Computed values

amorphous gallium zinc oxide with an atomic Ga:Zn ratio of 1:1, O atom (neighbours Ga at 1.86 Å (which has 4 O), Ga at 1.90 Å (4 O), Ga at 1.90 Å (4 O)), non-defective cell, melt-quench realization 3, spectrum broadened by 1 eV, photon energies calibrated using the experimental ZnO peak | LAK with a full core hole on r2SCAN geometries (remark: not checked against measurements; a learned potential made the glass) | O K-edge XANES peak height (absolute cross section, peak 1 of 2) 1.15 Mb | O K-edge XAS intensity at the top of peak 2 of 2 (as a cross section) 1.22 Mb
low-density amorphous InGaZnO4 (4.75 g/cm³), O atom (neighbours Ga at 1.85 Å (which has 4 O), Zn at 1.99 Å (4 O), In at 2.04 Å (5 O)), non-defective cell, melt-quench realization 6, spectrum broadened by 1 eV, photon energies calibrated using the experimental ZnO peak | LAK with a full core hole on r2SCAN geometries (remark: not checked against measurements; a learned potential made the glass) | O K-edge XANES peak height (absolute cross section, peak 1 of 4) 1.04 Mb | O K-edge XAS intensity at the top of peak 2 of 4 (as a cross section) 0.72 Mb | oxygen K-edge X-ray absorption cross section at peak 3 of 4 0.39 Mb | σ_peak (O K-edge, peak 4 of 4) 0.41 Mb
amorphous indium gallium oxide with an atomic In:Ga ratio of 2:1, O atom (neighbours Ga at 1.89 Å (which has 4 O), In at 2.25 Å (6 O), In at 2.26 Å (6 O), In at 2.36 Å (6 O)), non-defective cell, melt-quench realization 8, spectrum broadened by 1 eV, photon energies calibrated using the experimental ZnO peak | r2SCAN with half a core hole (remark: not checked against measurements; a learned potential made the glass) | O K-edge XANES peak height (absolute cross section, peak 1 of 2) 1.06 Mb | O K-edge XAS intensity at the top of peak 2 of 2 (as a cross section) 1.34 Mb
amorphous multicomponent oxide with In, Ga and Zn cations in a mole ratio of 3:2:1, O atom (neighbours Zn at 1.92 Å (which has 5 O), In at 2.14 Å (5 O), In at 2.28 Å (6 O), In at 2.44 Å (5 O)), non-defective cell, melt-quench realization 4, spectrum broadened by 1 eV, photon energies calibrated using the experimental ZnO peak | r2SCAN with half a core hole (remark: not checked against measurements; a learned potential made the glass) | O K-edge XANES peak height (absolute cross section, peak 1 of 4) 1.08 Mb | O K-edge XAS intensity at the top of peak 2 of 4 (as a cross section) 1.15 Mb | oxygen K-edge X-ray absorption cross section at peak 3 of 4 0.66 Mb | σ_peak (O K-edge, peak 4 of 4) 0.44 Mb
amorphous gallium zinc oxide with an atomic Ga:Zn ratio of 1:2, O atom (neighbours Zn at 1.84 Å (which has 3 O), Zn at 1.98 Å (4 O), Zn at 2.00 Å (4 O), Zn at 2.02 Å (4 O); 3.3 Å from the defect) at an O vacancy (charge +2; the missing O was bonded to 4 Zn; nearest metals Zn at 2.4 Å, Zn at 2.5 Å, Zn at 2.7 Å, Zn at 2.8 Å and Zn at 3.2 Å), 1 eV broadening, energies calibrated against the measured ZnO peak | LAK with a full core hole on r2SCAN geometries (remark: not checked against measurements; a learned potential made the glass) | O K-edge XANES peak height (absolute cross section, peak 1 of 2) 1.07 Mb | O K-edge XAS intensity at the top of peak 2 of 2 (as a cross section) 0.50 Mb